Simulation summary

With PBEsol, we obtain for the neutral C vacancy (V_C) (site 2 of 6) in C2SiTi (P3m1) (36-atom supercell) (remark: doubtful: the moment doesn't fit the electron count, so bands are partly filled on this k-mesh) a total spin moment m_s of the cell of 1.043 Bohr magnetons and a largest single-site spin moment (m_max) of 0.089 Bohr magnetons.